Nb$_4$SiSb$_2$ [I4/mcm, no. 140] / DFT (PBE) / magnetic moment per atom 0.00 μB per atom
Ba2B6O11 [Pc] / r2SCAN meta-GGA / volume per atom 11.0 Å^3/atom
Cs2TeI6 [Fm-3m] / DFT (PBE) / volume per atom 49.0 Å^3/atom
BaGa2Se4 [Cccm] / HSE06 hybrid DFT / computed smallest valence-to-conduction band separation at the same k-point 2.92 eV
Mn$_2$BiYO$_6$ [R3, no. 146] / r2SCAN+U / ΔH$_f$ -2.32 eV atom⁻¹
MgBa$_2$F$_6$ [Fm$\bar{3}$m, no. 225] / r2SCAN meta-GGA / magnetic moment per atom 0.00 μB per atom
bismuth triazide (Bi(N$_3$)$_3$) [P$\bar{1}$, no. 2] / r2SCAN+rVV10 / ρ$_{calc}$ 4.14 g/cm3 / energy above the convex hull of competing phases 567 meV per atom / E$_{coh}$ 4.05 eV atom⁻¹
Ti$_2$BS [R$\bar{3}$m, no. 166] / r2SCAN meta-GGA / bulk modulus B$_0$ 155 GPa
SnAu$_2$Tb$_2$ [P4/mbm, no. 127] / DFT (PBE) (remark: 4f levels left out) / computed band gap 0.00 eV
CdPtBa [Pnma, no. 62] / r2SCAN meta-GGA / computed band gap 0.00 eV
distrontium iridium tetroxide (Sr$_2$IrO$_4$) [I4/mmm, no. 139] / r2SCAN meta-GGA / magnetic moment per atom 0.13 μB per atom; vs lab value: Sr2IrO4 (K2NiF4 type): saturation moment per atom 0.02 μB (in a saturating field, weak ferromagnetism of canted antiferromagnet, isothermal magnetisation)
Ta3OsIrB2 [Amm2] / DFT (PBE) / ρ$_{calc}$ 16.96 g/cm3 / energy above the convex hull of competing phases 69 meV per atom / E$_{coh}$ 8.11 eV atom⁻¹ / electronic density of states at the Fermi level N(E$_F$) 0.52 per eV per atom